Within DFT (PBEsol), Al5P3Sb2 (space group #160) is found to have an elastic modulus C44 of 31.04 GPa, a ν (Hill average) of 0.275, a Vickers hardness HV from an empirical formula of 5.546 GPa, a longitudinal wave speed cL in a polycrystal of 5.988 km s⁻¹, a speed of sound (shear waves, polycrystal) of 3.334 km s⁻¹ and a θD from the mean sound velocity of 384.9 K.

Within PET-OMat-S (machine-learned potential), Al5N4P (space group #119) is found to have an elastic modulus C44 of 114.0 GPa, a ν (Hill average) of 0.274, a Vickers hardness HV from an empirical formula of 12.60 GPa, a longitudinal wave speed cL in a polycrystal of 9.432 km s⁻¹, a speed of sound (shear waves, polycrystal) of 5.260 km s⁻¹ and a θD from the mean sound velocity of 757.0 K.

Within MACE-MPA-0 (machine-learned potential), Nb3MoRu2 (space group #123) is found to have an elastic modulus C44 of 58.42 GPa, a ν (Hill average) of 0.367, a longitudinal wave speed cL in a polycrystal of 5.697 km s⁻¹, a speed of sound (shear waves, polycrystal) of 2.614 km s⁻¹ and a θD from the mean sound velocity of 345.0 K.

Within DFT (r2SCAN), CsBaSrO6I (space group #146) is found to have an elastic modulus C44 of 17.06 GPa, a Γ-point frequency of the computational cell's topmost phonon branch of 695.7 1/cm, an enthalpy of mixing ΔH_mix from the R3 end members CsSr2O6I and CsBa2O6I of -0.269 meV/atom, a ν (Hill average) of 0.307, a longitudinal wave speed cL in a polycrystal of 4.067 km s⁻¹ and a speed of sound (shear waves, polycrystal) of 2.146 km s⁻¹.

Within vdW-DF2, In3AlP3Sb (space group #160) is found to have an elastic modulus C44 of 22.11 GPa, a ν (Hill average) of 0.272, a Vickers hardness HV from an empirical formula of 3.569 GPa, a longitudinal wave speed cL in a polycrystal of 4.261 km s⁻¹, a speed of sound (shear waves, polycrystal) of 2.386 km s⁻¹ and a θD from the mean sound velocity of 256.5 K.

Within DFT (PBEsol), BeSnSb2 (space group #122) is found to have an elastic modulus C44 of 37.73 GPa, a ν (Hill average) of 0.252, a longitudinal wave speed cL in a polycrystal of 4.081 km s⁻¹, a speed of sound (shear waves, polycrystal) of 2.350 km s⁻¹ and a θD from the mean sound velocity of 256.9 K.

Within DFT (PBEsol), In2AsBi (space group I-42d) is found to have an elastic modulus C44 of 26.33 GPa, a ν (Hill average) of 0.308, a longitudinal wave speed cL in a polycrystal of 3.285 km s⁻¹, a speed of sound (shear waves, polycrystal) of 1.732 km s⁻¹ and a θD from the mean sound velocity of 180.3 K.

Within PET-OMAD-S (machine-learned potential), Ga2Al2P3Bi (space group P3m1) is found to have an elastic modulus C44 of 27.41 GPa, a ν (Hill average) of 0.307, a longitudinal wave speed cL in a polycrystal of 4.868 km s⁻¹, a speed of sound (shear waves, polycrystal) of 2.568 km s⁻¹ and a θD from the mean sound velocity of 302.2 K.

Within DFT (PBEsol), Rb5AgO2Te (space group P4/mmm) is found to have an elastic modulus C44 of 6.41 GPa, a ν (Hill average) of 0.308, a longitudinal wave speed cL in a polycrystal of 2.982 km s⁻¹, a speed of sound (shear waves, polycrystal) of 1.571 km s⁻¹ and a θD from the mean sound velocity of 162.8 K.

Within PET-MAD-S 1.6 (machine-learned potential), Zr2Ru (space group P-3m1) is found to have an elastic modulus C44 of 64.13 GPa, a ν (Hill average) of 0.336, a longitudinal wave speed cL in a polycrystal of 4.745 km s⁻¹, a speed of sound (shear waves, polycrystal) of 2.357 km s⁻¹ and a θD from the mean sound velocity of 295.9 K.

Within rVV10, Sn2MoS2Se4 (space group P-3m1) is found to have an elastic modulus C44 of 8.37 GPa and a ν (Hill average) of 0.295.

Within PET-OMat-S (machine-learned potential), HfPtNiSi2 (space group #119) is found to have an elastic modulus C44 of 66.30 GPa and a ν (Hill average) of 0.348.

RbHgScF6 (space group P312) was studied in SevenNet-0 (machine-learned potential), where its elastic modulus C44 equals 9.19 GPa, its ν (Hill average) equals 0.331, its longitudinal wave speed cL in a polycrystal equals 2.969 km s⁻¹, its speed of sound (shear waves, polycrystal) equals 1.492 km s⁻¹ and its θD from the mean sound velocity equals 182.8 K.

YNiSi (space group #187) was studied in SevenNet-l3i5 (machine-learned potential) (remark: doubtful: it relaxed to a cell whose proportions differ from the given one's by over 8%), where its elastic modulus C44 equals 46.48 GPa, its ν (Hill average) equals 0.344, its longitudinal wave speed cL in a polycrystal equals 5.235 km s⁻¹, its speed of sound (shear waves, polycrystal) equals 2.555 km s⁻¹ and its θD from the mean sound velocity equals 325.1 K.

CaLaAu2As2 (space group P-3m1) was studied in SevenNet-0 (machine-learned potential), where its elastic modulus C44 equals 15.08 GPa, its ν (Hill average) equals 0.388, its longitudinal wave speed cL in a polycrystal equals 3.295 km s⁻¹, its speed of sound (shear waves, polycrystal) equals 1.411 km s⁻¹ and its θD from the mean sound velocity equals 165.8 K.

Within PET-MAD-S 1.6 (machine-learned potential), Ta5Mo (space group P4/mmm) is found to have an elastic modulus C44 of 65.46 GPa, a ν (Hill average) of 0.329, a longitudinal wave speed cL in a polycrystal of 3.826 km s⁻¹, a speed of sound (shear waves, polycrystal) of 1.931 km s⁻¹ and a θD from the mean sound velocity of 247.3 K.

Within PET-OMAD-S (machine-learned potential), BaMg4Ga2Sn (space group #123) is found to have an elastic modulus C44 of 32.39 GPa, a ν (Hill average) of 0.227, a longitudinal wave speed cL in a polycrystal of 4.277 km s⁻¹, a speed of sound (shear waves, polycrystal) of 2.541 km s⁻¹ and a θD from the mean sound velocity of 285.6 K.

Within PET-OMat-S (machine-learned potential), SrMnRhP2 (space group #119) is found to have an elastic modulus C44 of 33.03 GPa, a ν (Hill average) of 0.271, a longitudinal wave speed cL in a polycrystal of 4.746 km s⁻¹, a speed of sound (shear waves, polycrystal) of 2.659 km s⁻¹ and a θD from the mean sound velocity of 336.8 K.

Within PET-MAD-S 1.6 (machine-learned potential), Al2PBi (space group I-42d) is found to have an elastic modulus C44 of 44.22 GPa, a ν (Hill average) of 0.263, a longitudinal wave speed cL in a polycrystal of 4.691 km s⁻¹, a speed of sound (shear waves, polycrystal) of 2.660 km s⁻¹ and a θD from the mean sound velocity of 298.5 K.

Cs2PbF6 (space group #164) was studied in PET-MAD-S 1.6 (machine-learned potential), where its elastic modulus C44 equals 14.18 GPa, its ν (Hill average) equals 0.268, its longitudinal wave speed cL in a polycrystal equals 2.617 km s⁻¹, its speed of sound (shear waves, polycrystal) equals 1.473 km s⁻¹ and its θD from the mean sound velocity equals 180.1 K.

ScAgCd2 (space group #225) was studied in HSE03, where its elastic modulus C44 equals 56.61 GPa and its ν (Hill average) equals 0.347.

Within PET-OMAD-S (machine-learned potential), MgLaCu2 (space group #194) is found to have an elastic modulus C44 of 23.01 GPa, a ν (Hill average) of 0.349, a longitudinal wave speed cL in a polycrystal of 3.907 km s⁻¹, a speed of sound (shear waves, polycrystal) of 1.881 km s⁻¹ and a θD from the mean sound velocity of 231.9 K.

Within PET-OMAD-S (machine-learned potential), CaMg5Sb4 (space group #164) is found to have an elastic modulus C44 of 22.65 GPa, a ν (Hill average) of 0.277, a longitudinal wave speed cL in a polycrystal of 4.213 km s⁻¹, a speed of sound (shear waves, polycrystal) of 2.340 km s⁻¹ and a θD from the mean sound velocity of 259.7 K.

Within PET-MAD-S 1.6 (machine-learned potential), Hg2MgSSe2 (space group #156) is found to have an elastic modulus C44 of 13.40 GPa, a ν (Hill average) of 0.359, a longitudinal wave speed cL in a polycrystal of 3.353 km s⁻¹, a speed of sound (shear waves, polycrystal) of 1.573 km s⁻¹ and a θD from the mean sound velocity of 174.9 K.

Within PET-MAD-S 1.6+D3(BJ) (machine-learned potential), TeAsCl (space group #186) is found to have an elastic modulus C44 of 17.66 GPa and a ν (Hill average) of 0.235.

Within PET-MAD-S 1.6 (machine-learned potential), CdZnSn (space group #186) is found to have an elastic modulus C44 of 12.19 GPa, a ν (Hill average) of 0.389, a longitudinal wave speed cL in a polycrystal of 3.109 km s⁻¹, a speed of sound (shear waves, polycrystal) of 1.327 km s⁻¹ and a θD from the mean sound velocity of 158.6 K.

Within PET-OMAD-S (machine-learned potential), Zr2Si2TeSe (space group #99) is found to have an elastic modulus C44 of 67.84 GPa, a ν (Hill average) of 0.230, a longitudinal wave speed cL in a polycrystal of 4.937 km s⁻¹, a speed of sound (shear waves, polycrystal) of 2.925 km s⁻¹ and a θD from the mean sound velocity of 358.2 K.

Within DFT (PBEsol), Ti2Au3Ag (space group #99) is found to have an elastic modulus C44 of 78.64 GPa, a largest local spin magnetic moment μ_spin of 0.317 μ_B, a ħω_p (directional average) of 2.276 eV, an in-plane Drude plasma frequency of 2.517 eV, a Drude plasma energy ħω_p along the c axis of 1.692 eV and a direction-averaged ρλ of 25.17 10⁻¹⁶ Ω m².

Ti4Ga3 (space group #191) was studied in PET-MAD-S 1.6 (machine-learned potential), where its elastic modulus C44 equals 99.89 GPa, its ν (Hill average) equals 0.184, its longitudinal wave speed cL in a polycrystal equals 6.045 km s⁻¹, its speed of sound (shear waves, polycrystal) equals 3.761 km s⁻¹ and its θD from the mean sound velocity equals 494.8 K.

Within PET-OMAD-S (machine-learned potential), K2CaPbBr6 (space group #146) is found to have an elastic modulus C44 of 11.07 GPa, a ν (Hill average) of 0.314, a longitudinal wave speed cL in a polycrystal of 2.923 km s⁻¹, a speed of sound (shear waves, polycrystal) of 1.523 km s⁻¹ and a θD from the mean sound velocity of 154.2 K.

Within SevenNet-l3i5 (machine-learned potential), SrPtZnAl2 (space group I4mm) is found to have an elastic modulus C44 of 23.70 GPa, a ν (Hill average) of 0.361, a longitudinal wave speed cL in a polycrystal of 3.821 km s⁻¹, a speed of sound (shear waves, polycrystal) of 1.783 km s⁻¹ and a θD from the mean sound velocity of 216.9 K.

Be2SnPbP4 (space group #82) was studied in PET-OMAD-S (machine-learned potential), where its elastic modulus C44 equals 52.69 GPa, its ν (Hill average) equals 0.261, its longitudinal wave speed cL in a polycrystal equals 5.089 km s⁻¹, its speed of sound (shear waves, polycrystal) equals 2.897 km s⁻¹ and its θD from the mean sound velocity equals 353.4 K.